Computed values

At the DFT-LDA level, a neutral tungsten vacancy in NbWS₃Te (space group P3m1) (24-atom cell) shows an electronic density of states near the Fermi level (within about 0.4 eV) of 0.818 states/eV per atom.
At the PET-MAD-S 1.6 (machine-learned potential) level, a (112̄0) slab of titanium carbide (Ti₂C) (space group R3̄m) (7.7 Å film) shows a surface formation energy of 3.16 J m-2.
At the PBE+D3 level, a sheet of GaS shows a valence band maximum below the vacuum level of 6.16 eV.
According to DFT-LDA, CoAl2 (space group P-3m1) has a calculated band-gap energy of 0.00 eV.
According to DFT (PBE), a hcp Re(112̄0) slab (space group P6₃/mmc) (6.9 Å film) has an electronic density of states near the Fermi level (within about 0.2 eV) of 0.994 states/eV per atom.
At the HSE06 hybrid DFT level, C substituting for N (next to 3 Al and 3 Y) in YScAl2N4 (space group R-3m) (1 in 16) shows a calculated largest E_g near the Fermi energy of 1.284 eV and a calculated gap between the highest occupied and lowest unoccupied levels of 0.000 eV.
At the HSE06 hybrid DFT level, the (11-20) surface of SnGe4STe4 (space group R3m) (8.4 Å film) shows a calculated lowest direct band-gap energy E_dir of 1.162 eV.
At the HSE06@PBE level, a freestanding sheet of InGaSeTe (space group P3m1) (2 layers) shows a valence band maximum below the vacuum level of 5.35 eV.